First-principles data

We ran r²SCAN on HSE06 geometries on Nb$_{Zr}$–Si$_{Zr}$ in m-zirconia (charge 0, spin 1/2, about C1 symmetry, nucleus: Zr with 7 O at 2.03 to 2.36 Å, 3.5 Å from the atom with the most spin) (remark: hardly checked against measurements for such a metal; the isotropic part is numerically unsure by about 3 MHz; the isotropic part lacks core polarization; in a test radical the isotropic part was over 25% off the all-electron value) and found that its ⁹¹Zr Fermi contact term A$_{iso}$ is -5.30 MHz.
When P$_{Si}$–H$_{i}$ in zircon-type ZrSiO$_{4}$ (charge -1, spin 1/2, about C1 symmetry, nucleus: Zr with 8 O at 2.20 to 2.36 Å, with the most spin) is calculated with r²SCAN on HSE06 geometries (remark: hardly checked against measurements for such a metal; this charge is never the stable one; much of the isotropic part may be the PAW potential's error; the isotropic part is numerically unsure by about 3 MHz; the orbital term is left out, and may be large; the isotropic part lacks core polarization; in a test radical the isotropic part was over 25% off the all-electron value), the ⁹¹Zr Fermi contact term A$_{iso}$ is 162 MHz.
We ran PBEsol on HSE06 geometries on Si$_{Hf}$–W$_{Hf}$ in HZO (space group Pc, monoclinic) (polar orthorhombic phase, Hf and Zr in alternate (001) planes, charge -1, spin 3/2, about C1 symmetry, nucleus: Zr with 7 O at 2.06 to 2.30 Å, 3.34 Å from the atom with the most spin) (remark: hardly checked against measurements for such a metal; the isotropic part is numerically unsure by about 3 MHz; the isotropic part lacks core polarization) and found that its ⁹¹Zr Fermi contact term A$_{iso}$ is -7.19 MHz.